DFT results

Crystal	Symmetry	Case	Method	Remark	Ionization potential [eV]
Hf$_3$S$_2$SeTe$_3$	P31m, No. 157	2D sheet, 1-layer-thick film	sX-LDA	doubtful: this k-mesh is coarse for a metal	5.2
ZnVO3	Pnma	(100) surface, 5.1 Å film	r2SCAN	-	4.8
SbAlTe$_3$	P2$_1$/m, No. 11	(010)-oriented surface, 8.1-Å-thick slab	HSE12s	-	5.7
NiSeO3	Pnma	(100) surface, 11.7 Å film	r2SCAN	not the ground state	7.1
Cs2AgIrCl6	Fm-3m	(110) surface, 14.2 Å film	PBEsol	-	5.4
BaHfAs$_2$	R-3m, No. 166	(11-20)-oriented surface, 4.0-Å-thick slab	HSE06	-	4.2
CdHg$_4$ZnS$_6$	Cm, No. 8	(010)-oriented surface, 6.1-Å-thick slab	r2SCAN	-	5.9
Sb4S2SeTe3	Cm	sheet, 1 layer	PBEsol+D3(BJ)	doubtful	6.0
ordered PbSnS$_{1.5}$Se$_{0.5}$	P4mm, No. 99	(110)-oriented surface, 5.9-Å-thick slab	PBEsol	-	4.3
CsNaPo	P4/nmm, No. 129	(100)-oriented surface, 8.0-Å-thick slab	r2SCAN	-	3.9
WMoS4	-	neutral S-on-Mo antisite in a sheet, 24-atom cell	rSCAN	-	5.5
scheelite-type calcium tungstate	-	(101)-oriented surface, 9.5-Å-thick slab	HSE06	-	7.1